tetragonal MnFe$_{3}$Ni$_{12}$ (P4/mmm, no. 123), +1% uniaxial strain along [110] / DFT (r2SCAN) / D(E) averaged from about 0.4 eV below to about 0.4 eV above E$_{F}$: 0.548 states/eV per atom / spin polarization around the Fermi energy: -46.63 % / max. atomic spin moment m$_{s}$: 3.671 μB / strain-induced change in total energy: 0.964 meV per atom / axial stress under uniaxial loading (tensile positive): 2.728 GPa
trigonal Nb$_{6}$C$_{5}$N (P$\bar{3}$1m, no. 162), -0.5% biaxial strain in the (0001) plane / DFT (PBEsol) / D(E) averaged from about 0.4 eV below to about 0.4 eV above E$_{F}$: 0.429 states/eV per atom / strain-induced change in total energy: 1.309 meV per atom / average in-plane stress (tensile positive): -3.191 GPa
Ti7P3 (P63mc) / hybrid DFT (HSE06) / D(E) averaged from about 0.4 eV below to about 0.4 eV above E$_{F}$: 0.591 states/eV per atom
tetragonal FePt$_{4}$PdSb (P4/mmm, no. 123) / DFT (LDA) / D(E) averaged from about 0.4 eV below to about 0.4 eV above E$_{F}$: 0.609 states/eV per atom / max. atomic spin moment m$_{s}$: 3.351 μB
Sc5Sn3 (P63/mcm) / TPSS / D(E) averaged from about 0.4 eV below to about 0.4 eV above E$_{F}$: 0.766 states/eV per atom
Ni5Al3 (P3m1), spins ferromagnetic / DFT (r2SCAN) / D(E) averaged from about 0.4 eV below to about 0.4 eV above E$_{F}$: 0.802 states/eV per atom / spin polarization around the Fermi energy: -44.79 % / max. atomic spin moment m$_{s}$: 0.904 μB
rhombohedral InCuS (R$\bar{3}$m, no. 166) / SG4 (remark: doubtful: the average over energy may be far from the value at the Fermi level itself, and can even change the other way) / D(E) averaged from about 0.4 eV below to about 0.4 eV above E$_{F}$: 0.291 states/eV per atom
trigonal ZrV$_{2}$Se$_{4}$Te$_{2}$ (P3m1, no. 156), spins alternating (10-10) planes / rev-vdW-DF2 / D(E) averaged from about 0.4 eV below to about 0.4 eV above E$_{F}$: 0.734 states/eV per atom / max. atomic spin moment m$_{s}$: 1.032 μB / energy difference E − E$_{FM}$ (reference initialized as FM): 38.98 meV per V atom